{"compound": "CaBi₂F₁₁", "space_group": "Ibam", "method": "HSE06", "theoretical band gap with spin-orbit coupling [eV]": 0.00}
{"compound": "Cs₂RbCrCl₆", "space_group": "Fm3̄m", "method": "r2SCAN+U+rVV10", "electrons per atom (filled shells, Cl 3p)": 5.6, "band centre from the valence band top (filled shells, Cl 3p) [eV]": -1.25}
{"compound": "La2NiPt3Zn4", "space_group": "P-4m2", "method": "r2SCAN", "resistivity times mean free path along worst axis [×10⁻¹⁶ Ω m²]": 20.9}
{"compound": "C10H6AgNO2", "space_group": "P-1", "method": "r2SCAN+SOC", "r2SCAN gap with the coupling [eV]": 1.85}
{"compound": "Sn₂IF₃", "space_group": "Cmcm", "system": "119Sn Mössbauer spectrum", "method": "r2SCAN", "isomer shift against CaSnO3 or SnO2 (Sn) [mm/s]": 3.80, "quadrupole splitting (Sn) [mm/s]": 1.24, "field gradient Vzz (Sn) [×10²¹ V/m²]": -14.8, "field gradient's asymmetry (Sn)": 0.25}
{"compound": "LiAgNpBr₆", "space_group": "P3̄1c", "method": "r2SCAN+rVV10", "electron density of states mass [m_e]": 10, "effective density of conduction states at 300 K [per cm³]": 8.5e+20, "distance to the next conduction band of its spin [eV]": 0.00, "distance to the conduction bottom of the other spin [eV]": 0.66, "hole mass [m_e]": 6.1, "hole density of states mass [m_e]": 7.5}
{"compound": "Sr₆Ir₅O₁₅", "space_group": "R32", "method": "r2SCAN", "energy above hull [meV/atom]": 46, "cohesive energy [eV/atom]": 5.33, "density [g/cm³]": 8.04, "formation energy with spin-orbit coupling [eV/atom]": -1.924}
{"compound": "Ti₄WAu₃", "space_group": "P4/mmm", "method": "r2SCAN", "wavelength (dip in reflectance) [nm]": 720, "reflectance (dip in reflectance) [%]": 52}
{"compound": "BaMn3(CO3)4", "space_group": "R32", "method": "r2SCAN+U", "nearest neighbours (C–O) [Å]": 1.28, "nearest neighbours (Mn–O) [Å]": 2.12, "nearest neighbours (Ba–O) [Å]": 2.62}
{"compound": "C22H12Br4FeO2S16", "space_group": "P1", "method": "r2SCAN+rVV10", "mean Bader basin volume (Fe) [Å³]": 12.4, "mean Bader basin volume (H) [Å³]": 6.0, "mean Bader basin volume (C) [Å³]": 9.7, "mean Bader basin volume (O) [Å³]": 17.3, "mean Bader basin volume (S) [Å³]": 24.3, "mean Bader basin volume (Br) [Å³]": 40.3}
{"compound": "ZrPtAu", "space_group": "Cmcm", "method": "r2SCAN", "colour CIELAB (L*)": 73, "colour CIELAB (a*)": -3, "colour CIELAB (b*)": -3, "colour CIELAB (C*)": 4}
{"compound": "Pd8SnAs2", "space_group": "C2/m", "method": "r2SCAN", "width of hyperbolic range [eV]": 0.00, "mean interband ε2 from 800 to 2500 nm": 35}